First-principles data

AgInTeS (space group I2_12_12_1) by PBEsol (remark: doubtful: the gap is so narrow that the bands may be inverted) -> m_e* 0.04 m_e
Ru3Ir2Ni (space group P3m1) by SevenNet-l3i5 (machine-learned potential) (remark: without LO-TO splitting) -> highest optical phonon frequency at Γ 251 cm^-1
BaNb2O6 (space group Pbam) by MACE-MPA-0+D3(BJ) (machine-learned potential) -> formation energy -3.0 eV atom⁻¹
Ti2CrZn (110) (space group P4/mmm), thickness t = 10.8 Å by PET-OMat-S (machine-learned potential) -> surface formation energy 2.0 J/m²
WRh5 (10-10) (space group P-62m), thickness t = 12.2 Å by r²SCAN -> surface formation energy 2.8 J/m²
La4Co3NiO10 (space group P-1) by HISS -> calculated bandgap energy 3.2 eV
MgTiTa2O8 (space group C2), neutral O vacancy (next to 2 Ta and 1 Ti), 48-atom cell, from the pure elements by r²SCAN -> defect formation enthalpy ΔH_f 5.6 eV
rock-salt InP (space group Fm-3m) by r²SCAN -> lattice parameter a 5.494 Å
Y4Ni8AlGaGe6 (space group I-42m) by N12 -> DOS near E_F (about ±0.4 eV) 0.607 states/eV per atom
HgP2 (space group Pna21), (100) surface, 4.9 Å film by HISS -> calculated lowest direct bandgap 2.369 eV
ordered Ga0.7Al0.3 (110) (space group C2/m), thickness t = 15.3 Å by HSE06 (remark: doubtful: it includes the strain energy of another functional's geometry) -> surface formation energy 0.6 J/m²
Ba4Bi2S (space group I4/mmm) by PET-OMat-S (machine-learned potential) -> elastic tensor component C44 4.31 GPa, ω_max(Γ) of the simulation cell 264.8 cm^-1, isotropic Poisson ratio (VRH) 0.323
Ba4CaAl5Sn (space group P-6m2), point defect Zn_Sn, on 1 of 4 sublattice sites by PBEsol -> DOS near E_F (about ±0.4 eV) 0.467 states/eV per atom
Ta4VMn5 (101) (space group P4/mmm), thickness t = 5.9 Å by PBEsol -> surface formation energy 3.7 J/m²
Bi2VSbO8 (space group I-4) by r²SCAN -> m_e* 2.29 m_e
TlFeSe2 (space group C2/m) by HISS (remark: not the ground state; doubtful) -> DOS near E_F (about ±0.2 eV) 0.440 states/eV per atom